Computed values

compound & space group & case & method & result \\
\hline
Y-Ru-Pt-Ga compound Y$_2$RuPt$_3$Ga$_4$ & P$\bar{4}$m2 & 99Ru Mössbauer parameters & DFT-r2SCAN & δ(Ru) relative to metallic Ru -0.44 mm/s; Mössbauer quadrupole coupling of ruthenium 0.43 mm/s; principal component of the electric field gradient at the ruthenium site 5.58 ×10²¹ V/m²; asymmetry parameter η of the Ru EFG tensor 0.00 \\
zinc indium ruthenium oxide (Zn$_2$InRuO$_6$) & C2/c & 99Ru Mössbauer parameters & DFT-r2SCAN & δ(Ru) relative to metallic Ru 0.02 mm/s; Mössbauer quadrupole coupling of ruthenium -0.48 mm/s; principal component of the electric field gradient at the ruthenium site -6.16 ×10²¹ V/m²; asymmetry parameter η of the Ru EFG tensor 0.26 \\
Y-Ru-Pt compound Y$_2$RuPt & P4/mmm & 99Ru Mössbauer parameters & DFT-r2SCAN & δ(Ru) relative to metallic Ru -0.19 mm/s; Mössbauer quadrupole coupling of ruthenium 0.19 mm/s; principal component of the electric field gradient at the ruthenium site 2.45 ×10²¹ V/m²; asymmetry parameter η of the Ru EFG tensor 0.00 \\
La-Ni-Ru-In compound La$_6$NiRuIn$_2$ & R$\bar{3}$ & 99Ru Mössbauer parameters & DFT-r2SCAN & δ(Ru) relative to metallic Ru 0.28 mm/s; Mössbauer quadrupole coupling of ruthenium 0.06 mm/s; principal component of the electric field gradient at the ruthenium site 0.80 ×10²¹ V/m²; asymmetry parameter η of the Ru EFG tensor 0.02 \\
yttrium iron ruthenium phosphide (YFeRuP$_2$) & I$\bar{4}$m2 & 99Ru Mössbauer parameters & DFT-r2SCAN & δ(Ru) relative to metallic Ru -0.31 mm/s; Mössbauer quadrupole coupling of ruthenium 0.09 mm/s; principal component of the electric field gradient at the ruthenium site 1.17 ×10²¹ V/m²; asymmetry parameter η of the Ru EFG tensor 0.00 \\
thorium ruthenium silicide (ThRuSi$_3$) & I4mm & 99Ru Mössbauer parameters & DFT-r2SCAN & δ(Ru) relative to metallic Ru -0.16 mm/s; Mössbauer quadrupole coupling of ruthenium -0.42 mm/s; principal component of the electric field gradient at the ruthenium site -5.36 ×10²¹ V/m²; asymmetry parameter η of the Ru EFG tensor 0.00 \\
C$_7$H$_7$Cl$_5$Ru & P$\bar{1}$ & 99Ru Mössbauer parameters & r2SCAN+rVV10 & δ(Ru) relative to metallic Ru -0.65 mm/s; Mössbauer quadrupole coupling of ruthenium 0.67 mm/s; principal component of the electric field gradient at the ruthenium site 8.62 ×10²¹ V/m²; asymmetry parameter η of the Ru EFG tensor 0.98 \\
Cr2MnRu & P4mm & 99Ru Mössbauer spectrum & DFT-r2SCAN & δ(Ru) relative to metallic Ru -0.09 mm/s; Mössbauer quadrupole coupling of ruthenium -0.29 mm/s; principal component of the electric field gradient at the ruthenium site -3.77 ×10²¹ V/m²; asymmetry parameter η of the Ru EFG tensor 0.00 \\
Cu3 F12 Ru1 Tl2 & C2/m & 99Ru Mössbauer effect & DFT-r2SCAN & δ(Ru) relative to metallic Ru -0.34 mm/s; Mössbauer quadrupole coupling of ruthenium 1.63 mm/s; principal component of the electric field gradient at the ruthenium site 21.0 ×10²¹ V/m²; asymmetry parameter η of the Ru EFG tensor 0.89 \\
La4RuSe3 & P2/c & 99Ru Mössbauer spectrum & r2SCAN+rVV10 & δ(Ru) relative to metallic Ru 0.55 mm/s; Mössbauer quadrupole coupling of ruthenium -0.93 mm/s; principal component of the electric field gradient at the ruthenium site -11.9 ×10²¹ V/m²; asymmetry parameter η of the Ru EFG tensor 0.00 \\
Ru-Au-Al compound RuAuAl$_2$ & P4/mmm & 99Ru Mössbauer parameters & DFT-r2SCAN & δ(Ru) relative to metallic Ru -0.50 mm/s; Mössbauer quadrupole coupling of ruthenium 0.18 mm/s; principal component of the electric field gradient at the ruthenium site 2.38 ×10²¹ V/m²; asymmetry parameter η of the Ru EFG tensor 0.00 \\
NbNiRuZn & F-43m & 99Ru Mössbauer spectrum & DFT-r2SCAN & δ(Ru) relative to metallic Ru -0.10 mm/s; Mössbauer quadrupole coupling of ruthenium 0.00 mm/s \\
At5 Ce4 Ru1 & C2/m & 99Ru Mössbauer effect & r2SCAN+rVV10 & δ(Ru) relative to metallic Ru 0.57 mm/s; Mössbauer quadrupole coupling of ruthenium 1.10 mm/s; principal component of the electric field gradient at the ruthenium site 14.2 ×10²¹ V/m²; asymmetry parameter η of the Ru EFG tensor 0.31 \\
Y-Ru-Al compound Y$_4$RuAl$_{12}$ & Im$\bar{3}$m & 99Ru Mössbauer parameters & DFT-r2SCAN & δ(Ru) relative to metallic Ru -0.34 mm/s; Mössbauer quadrupole coupling of ruthenium 0.00 mm/s \\
calcium ruthenium iridium phosphide (CaRuIrP$_2$) & I$\bar{4}$m2 & 99Ru Mössbauer parameters & DFT-r2SCAN & δ(Ru) relative to metallic Ru -0.51 mm/s; Mössbauer quadrupole coupling of ruthenium -0.21 mm/s; principal component of the electric field gradient at the ruthenium site -2.71 ×10²¹ V/m²; asymmetry parameter η of the Ru EFG tensor 0.00 \\
Sc-Hf-Ru-Rh compound ScHfRuRh & F$\bar{4}$3m & 99Ru Mössbauer parameters & DFT-r2SCAN & δ(Ru) relative to metallic Ru -0.12 mm/s; Mössbauer quadrupole coupling of ruthenium 0.00 mm/s \\